Simulation summary

orthorhombic CrS (Cmcm, no. 63)
functional: r²SCAN
shear modulus of elasticity: 36 GPa
E-modulus: 90 GPa

monoclinic Tm$_{2}$Cr$_{2}$O$_{7}$ (P2$_{1}$, no. 4)
functional: r2SCAN+U
atomic volume: 13 Å³/atom

tetragonal Co$_{4}$Pd$_{6}$Pt$_{4}$Be (I4/mmm, no. 139)
functional: PBEsol
bulk modulus B$_{0}$: 230 GPa

monoclinic CuCoF$_{3}$ (P2$_{1}$/c, no. 14)
functional: r2SCAN+U
remark: the magnetic order is undecided
largest atom-resolved magnetic moment: 2.63 μB
magnetization: 0.00 T
Fermi-level spin polarization magnitude: 0.00 %
energy by which FM order is favored over the best competing order: -12 meV per magnetic atom

monoclinic CuMgNiO$_{3}$ (Cm, no. 8)
functional: r2SCAN+U
atomic volume: 9 Å³/atom

orthorhombic HgCdO$_{2}$ (Pmma, no. 51)
functional: r2SCAN+rVV10
total magnetic moment per atom: 0.0 μ_B/atom

orthorhombic Ti$_{2}$GeSi$_{3}$ (Pmmn, no. 59)
functional: r²SCAN
bulk modulus B$_{0}$: 130 GPa

trigonal Zr$_{7}$C$_{2}$ (P3, no. 143)
functional: r²SCAN
ρ: 6.22 g/cm3
ΔE vs. competing phases: 101 meV per atom
E$_{coh}$ per atom: 6.51 eV per atom
D(E$_{F}$): 0.92 per eV per atom

monoclinic NaFe$_{21}$O$_{32}$ (C2, no. 5)
functional: r2SCAN+U
formation energy: -1.7 eV per atom

(331) cubic TiW$_{2}$Co surface (Fm-3m, no. 225)
functional: PBEsol
γ$_{surf}$: 2.7 J/m^2

monoclinic Ni$_{2}$O(AsO$_{4}$) (C2/c, no. 15)
functional: r2SCAN+U
atomic volume: 11 Å³/atom

V2Pd3Au (Cm)
functional: r²SCAN
calculated energy band gap: 0.0 eV

K2PrCl5 (110) (Pnma, #62)
functional: r2SCAN+rVV10
γ$_{surf}$: 0.3 J/m^2

monoclinic Na$_{2}$CdZrO$_{4}$ (P2/c, no. 13)
functional: DD-RSH-CAM with spin-orbit coupling
calculated DD-RSH-CAM minimum direct gap minus fundamental gap: 0.00 eV

tetragonal Ta$_{2}$Au$_{2}$Ge (P4/m, no. 83)
functional: r²SCAN
formation energy: -0.2 eV per atom

hexagonal NaCaP (P-62m, no. 189)
functional: r²SCAN
atomic volume: 23 Å³/atom

tetragonal MgZn$_{3}$Se$_{4}$ (I-42m, no. 121)
functional: r²SCAN
formation energy: -1.0 eV per atom

monoclinic Al$_{2}$Te$_{2}$S (Cc, no. 9)
functional: r2SCAN+rVV10
total magnetic moment per atom: 0.0 μ_B/atom

rhombohedral MgGe$_{2}$Bi$_{2}$ (R-3m, no. 166)
functional: r2SCAN+rVV10
formation energy: 0.1 eV per atom

hexagonal Mn$_{4}$BiAs$_{2}$ (P6$_{3}$/mmc, no. 194)
functional: r²SCAN
bulk modulus B$_{0}$: 57 GPa

monoclinic GaHfSbO$_{6}$ (P2$_{1}$/c, no. 14)
functional: r2SCAN+rVV10
atomic volume: 11 Å³/atom

KBaFe3CoAs4 (Ccc2), (010) surface
functional: r²SCAN
γ$_{surf}$: 0.6 J/m^2

trigonal Fe$_{2}$PdSn (P3m1, no. 156)
functional: r²SCAN
ρ: 8.83 g/cm3
ΔE vs. competing phases: 59 meV per atom
E$_{coh}$ per atom: 4.37 eV per atom
D(E$_{F}$): 0.47 per eV per atom

monoclinic NbCu$_{4}$ (P2/m, no. 10)
functional: r²SCAN
atomic volume: 13 Å³/atom

tetragonal K$_{2}$Pt$_{4}$GaAl (I-4, no. 82)
functional: r²SCAN
atomic volume: 22 Å³/atom

KLiMn5Cu2As5 (P-4m2)
functional: r²SCAN
ρ: 5.13 g/cm3
ΔE vs. competing phases: 39 meV per atom
E$_{coh}$ per atom: 3.37 eV per atom
D(E$_{F}$): 0.22 per eV per atom

monoclinic Na$_{4}$MgWO$_{6}$ (C2/m, no. 12)
functional: HSE06
calculated energy band gap: 4.3 eV

cubic Be$_{7}$C$_{2}$N$_{2}$ (Fd-3m, no. 227)
functional: r2SCAN+rVV10
formation energy: -0.7 eV per atom

monoclinic K$_{5}$Sr$_{3}$Nb$_{4}$Mo$_{4}$O$_{24}$ (C2, no. 5)
functional: r²SCAN
shear modulus of elasticity: 113 GPa
E-modulus: 283 GPa

trigonal Ga$_{3}$Si$_{5}$ (P-3m1, no. 164), spin polarisation off
functional: r²SCAN
atomic volume: 20 Å³/atom

monoclinic NiMoO$_{3}$ (Pm, no. 6)
functional: r2SCAN+U
largest atom-resolved magnetic moment: 1.68 μB
magnetization: 0.44 T
Fermi-level spin polarization magnitude: 100 %
energy by which FM order is favored over the best competing order: -46 meV per magnetic atom

orthorhombic WSb$_{2}$F (Pmmn, no. 59)
functional: r2SCAN+rVV10
atomic volume: 22 Å³/atom